{"formula": "Mn3Ge", "sg": "Pm-3m", "case": "+3% uniaxial strain along [001], other dimensions held", "lab value": "unstrained Mn3Ge (phase not stated): band gap 0 eV (a metal, no gap)", "xc": "TM", "computed band gap [eV]": 0.0}
{"formula": "Pb₅SnS₃Te₃", "sg": "P3m1", "case": "uniaxial strain ∥ [0001]: +2.4%", "xc": "hybrid DFT (HSE06)", "computed smallest direct gap [eV]": 0.958, "energy relative to the unstrained cell [meV/atom]": 2.131, "uniaxial stress, positive in tension [GPa]": 0.804}
{"formula": "Li2Tl2SiS6", "sg": "Cc", "xc": "hybrid DFT (HSE06)", "density [g/cm³]": 4.221, "mean distance to the nearest neighbour [Å]": 2.336, "lattice constant a [Å]": 12.34, "lattice constant b [Å]": 7.092, "lattice constant c [Å]": 12.34, "β of the conventional cell [°]": 110.4}
{"formula": "Cs2MgCoAg2S4", "sg": "C222", "xc": "DFT (r2SCAN)", "computed band gap [eV]": 1.5}
{"formula": "NCl", "sg": "P1̄", "xc": "r²SCAN+rVV10", "volume [Å³/atom]": 22}
{"formula": "Co₃Al₂", "sg": "R3̄m", "case": "uniaxial strain ∥ [0001]: -0.8%", "xc": "DFT (PBEsol)", "net magnetic moment [μB/atom]": 0.5}
{"formula": "WV₃O₈", "sg": "P2/m", "case": "[010], [001] shear strain component = +3.6%", "xc": "SCAN", "net magnetic moment [μB/atom]": 0.3}
{"formula": "PdNb₂S₆", "sg": "C2/m", "case": "uniaxial strain ∥ [010]: +2%", "xc": "r²SCAN+D3(BJ)", "lattice constant a [Å]": 11.74, "lattice constant b [Å]": 3.341, "lattice constant c [Å]": 9.906, "density [g/cm³]": 4.584, "mean distance to the nearest neighbour [Å]": 2.403, "shortest distance from Pd to its first shell of neighbours [Å]": 2.325}
{"formula": "Ti₃P", "sg": "I4̄", "xc": "SevenNet-l3i5 (machine-learned potential)", "volume [Å³/atom]": 15}
{"formula": "Ge₂S₃H₂", "sg": "R3̄", "xc": "rev-vdW-DF2", "remark": "doubtful: two programs disagree under rev-vdW-DF2", "hole mass (harmonic mean over directions) [m_e]": 6.848}
{"formula": "AsOFCl2", "sg": "P21/c", "xc": "rev-vdW-DF2", "mean electron effective mass [m_e]": 0.84}
{"formula": "Rh4CuAl3", "sg": "Pmmm", "xc": "DFT (PBEsol)", "density of states within about 0.2 eV of the Fermi level [states/eV per atom]": 0.423}
{"formula": "Sr₂Au₃AlGe₄", "sg": "P4̄m2", "xc": "MS-B86bl", "remark": "doubtful: it includes the strain energy of another functional's geometry", "formation energy [eV/atom]": -0.6}
{"formula": "WNb₂Ge₂Si₄", "sg": "C2/m", "case": "uniaxial strain ∥ [001]: +2%", "xc": "MACE-MPA-0 (machine-learned potential)", "volume [Å³/atom]": 15}
{"formula": "Cd₅ZnSTe₅", "sg": "Pmm2", "xc": "DFT (r2SCAN)", "formation energy [eV/atom]": -0.6}
{"formula": "MnNiAl₂", "sg": "P4/mmm", "xc": "HSE12", "remark": "doubtful", "lowest optical phonon at the zone centre (negative if imaginary) [cm⁻¹]": 147.7}